zinc silicate-III [Pnma, orthorhombic], (210) face, top layer O, then Zn and O, from the bulk band edges by HSE06 => ionization energy 8.58 eV
GaRhF6 [R-3, rhombohedral], (10-14) face, top layer 2 F, then GaRhF2, from the bulk band edges by r2SCAN => ionization energy 8.69 eV
RuGa3 [P4_2/mnm, tetragonal], (001) face, top layer RuGa, then Ga, from the bulk band edges by r2SCAN => ionization energy 4.69 eV
Cd3ZnTe4 [I-42m, tetragonal], (102) face, top layer Te, then Cd3ZnTe2, from the bulk band edges by HSE06 => ionization energy 5.72 eV